First-principles data

zincite (zinc oxide), Cu_Zn defect, charge +1, spin 1, about C1 symmetry, nucleus: O with 1 Cu at 1.88 Å and 3 Zn at 2.00 to 2.05 Å, 1.88 Å from the atom with the most spin by PBEsol on HSE06 geometries => isotropic hyperfine parameter a for ¹⁷O -9.57 MHz, anisotropic ¹⁷O hyperfine coupling constant b (A∥ = a + 2b) -9.45 MHz, e²qQ/h for ¹⁷O -1.96 MHz, Voronoi atomic spin population ρ 0.172 electrons
alpha-alumina, C_O defect, charge -1, spin 1/2, about C2 symmetry, nucleus: O with 4 Al at 1.84 to 1.99 Å, 2.79 Å from the atom with the most spin, mean of 2 alike by HSE06 => isotropic hyperfine parameter a for ¹⁷O -3.54 MHz, anisotropic ¹⁷O hyperfine coupling constant b (A∥ = a + 2b) -1.79 MHz, e²qQ/h for ¹⁷O 2.97 MHz, EFG asymmetry (V_xx − V_yy)/V_zz 0.43, Voronoi atomic spin population ρ 0.011 electrons, p-orbital spin population in the atom's PAW sphere 0.007 electrons
quartz (silica) in P3_221, #154, H_i defect, charge 0, spin 1/2, about C2 symmetry, nucleus: O with 2 Si at 1.61 Å, 2.36 Å from the atom with the most spin, mean of 2 alike by DD-PBE0 on HSE06 geometries (remark: this charge is never the stable one) => isotropic hyperfine parameter a for ¹⁷O -16.1 MHz, anisotropic ¹⁷O hyperfine coupling constant b (A∥ = a + 2b) -4.22 MHz, e²qQ/h for ¹⁷O -5.54 MHz, Voronoi atomic spin population ρ 0.022 electrons
monoclinic zirconia, (H_i–Vac_O) defect complex, charge -2, spin 1/2, on the O site with 4 Zr at a mean 2.21 Å, about C1 symmetry, nucleus: O with 4 Zr at 2.13 to 2.29 Å, 2.29 Å from the atom with the most spin by PBEsol on HSE06 geometries => isotropic hyperfine parameter a for ¹⁷O -1.70 MHz, anisotropic ¹⁷O hyperfine coupling constant b (A∥ = a + 2b) -2.69 MHz, e²qQ/h for ¹⁷O -0.56 MHz, Voronoi atomic spin population ρ 0.034 electrons
HZO in Pc, #7, Ti_Hf defect, polar orthorhombic phase, Hf and Zr in alternate (001) planes, charge -1, spin 1/2, about C1 symmetry, nucleus: O with 2 Zr at 2.11 to 2.22 Å, 1 Ti at 2.14 Å and 1 Hf at 2.23 Å, 2.14 Å from the atom with the most spin by HSE06 => isotropic hyperfine parameter a for ¹⁷O 2.45 MHz, anisotropic ¹⁷O hyperfine coupling constant b (A∥ = a + 2b) -1.17 MHz, e²qQ/h for ¹⁷O -1.53 MHz, EFG asymmetry (V_xx − V_yy)/V_zz 0.17, Voronoi atomic spin population ρ 0.006 electrons, p-orbital spin population in the atom's PAW sphere -0.003 electrons
monoclinic hafnium oxide in P2_1/c, #14, Ni_Hf defect, charge -1, spin 1/2, about C1 symmetry, nucleus: O with 1 Ni at 1.86 Å and 2 Hf at 2.05 to 2.06 Å, 1.86 Å from the atom with the most spin by PBEsol on HSE06 geometries (remark: the ground state is unsure) => isotropic hyperfine parameter a for ¹⁷O -10.7 MHz, anisotropic ¹⁷O hyperfine coupling constant b (A∥ = a + 2b) -3.33 MHz, e²qQ/h for ¹⁷O -6.03 MHz, Voronoi atomic spin population ρ 0.013 electrons
hexagonal lanthanum oxide, (Vac_O–Vac_O) defect complex, charge -2, spin 1, on the O site with 6 La at a mean 2.73 Å and the O site with 4 La at a mean 2.39 Å, about Cs symmetry, nucleus: O with 4 La at 2.32 to 2.43 Å, 4.58 Å from the atom with the most spin, mean of 2 alike by HSE06 => isotropic hyperfine parameter a for ¹⁷O -0.70 MHz, anisotropic ¹⁷O hyperfine coupling constant b (A∥ = a + 2b) -1.94 MHz, e²qQ/h for ¹⁷O 0.94 MHz, EFG asymmetry (V_xx − V_yy)/V_zz 0.71, Voronoi atomic spin population ρ 0.040 electrons, p-orbital spin population in the atom's PAW sphere 0.011 electrons
sinoite (disilicon dinitride oxide), Al_Si defect, charge +1, spin 1, about C1 symmetry, nucleus: O with 2 Si at 1.61 to 1.64 Å, 2.71 Å from the atom with the most spin by DD-PBE0 on HSE06 geometries => isotropic hyperfine parameter a for ¹⁷O -2.16 MHz, anisotropic ¹⁷O hyperfine coupling constant b (A∥ = a + 2b) -2.76 MHz, e²qQ/h for ¹⁷O -5.42 MHz, Voronoi atomic spin population ρ 0.028 electrons
argutite (germanium dioxide), Vac_Ge defect, charge -1, spin 1/2, about Cs symmetry, nucleus: O with 2 Ge at 1.76 to 1.77 Å, 2.24 Å from the atom with the most spin, mean of 2 alike by HSE06 (remark: the state is in doubt) => isotropic hyperfine parameter a for ¹⁷O -46.4 MHz, anisotropic ¹⁷O hyperfine coupling constant b (A∥ = a + 2b) -7.95 MHz, e²qQ/h for ¹⁷O -6.94 MHz, EFG asymmetry (V_xx − V_yy)/V_zz 0.87, Voronoi atomic spin population ρ 0.045 electrons, atomic s spin population ρ_s (PAW sphere) 0.006 electrons
rutile (titanium dioxide), (Vac_Ti–Vac_O) defect complex, charge -1, spin 1/2, about C1 symmetry, nucleus: O with 2 Ti at 1.98 to 2.01 Å, with the most spin by r²SCAN on HSE06 geometries (remark: this charge is never the stable one; in a test radical the isotropic part was over 25% off the all-electron value) => isotropic hyperfine parameter a for ¹⁷O -92.3 MHz, anisotropic ¹⁷O hyperfine coupling constant b (A∥ = a + 2b) -120 MHz
bixbyite indium oxide, Vac_In defect, charge +1, spin 1, on the In site with 6 O at a mean 2.19 Å, about C1 symmetry, nucleus: O with 3 In at 2.07 to 2.13 Å, 2.98 Å from the atom with the most spin by HSE06 (remark: a lower, rearranged state exists; the state is in doubt) => isotropic hyperfine parameter a for ¹⁷O -2.96 MHz, anisotropic ¹⁷O hyperfine coupling constant b (A∥ = a + 2b) -2.69 MHz, e²qQ/h for ¹⁷O 5.57 MHz, EFG asymmetry (V_xx − V_yy)/V_zz 0.29, Voronoi atomic spin population ρ 0.034 electrons, atomic s spin population ρ_s (PAW sphere) 0.001 electrons
IGZO in P2/m, #10, (Vac_Zn–Vac_O) defect complex, Ga and Zn ordered in rows, charge +1, spin 1/2, on the O site with 2 Ga and 2 Zn at a mean 1.99 Å, about C1 symmetry, nucleus: O with 3 In at 2.21 to 2.22 Å, with the most spin by DD-PBE0 on HSE06 geometries => isotropic hyperfine parameter a for ¹⁷O -48.7 MHz, anisotropic ¹⁷O hyperfine coupling constant b (A∥ = a + 2b) -122 MHz, e²qQ/h for ¹⁷O -13.7 MHz, Voronoi atomic spin population ρ 0.827 electrons
β-gallium oxide, (N_O–N_O) defect complex, charge -1, spin 1/2, on the O site with 3 Ga at a mean 1.87 Å and the O site with 3 Ga at a mean 1.87 Å, about C2h symmetry, nucleus: O with 3 Ga at 1.86 to 1.94 Å, 3.07 Å from the atom with the most spin, mean of 4 alike by HSE06 (remark: this charge is never the stable one) => isotropic hyperfine parameter a for ¹⁷O -1.39 MHz, anisotropic ¹⁷O hyperfine coupling constant b (A∥ = a + 2b) -1.11 MHz, e²qQ/h for ¹⁷O 5.25 MHz, EFG asymmetry (V_xx − V_yy)/V_zz 0.31, Voronoi atomic spin population ρ 0.005 electrons, p-orbital spin population in the atom's PAW sphere 0.004 electrons
zirconium silicate in I4_1/amd, #141, Vac_Si defect, charge -1, spin 1/2, about C1 symmetry, nucleus: O with 1 O at 1.31 Å and 2 Zr at 2.20 to 2.32 Å, 1.31 Å from the atom with the most spin by HSE06 (remark: the state is in doubt) => isotropic hyperfine parameter a for ¹⁷O -27.5 MHz, anisotropic ¹⁷O hyperfine coupling constant b (A∥ = a + 2b) -49.9 MHz, e²qQ/h for ¹⁷O -13.8 MHz, EFG asymmetry (V_xx − V_yy)/V_zz 0.40, Voronoi atomic spin population ρ 0.275 electrons, atomic s spin population ρ_s (PAW sphere) 0.005 electrons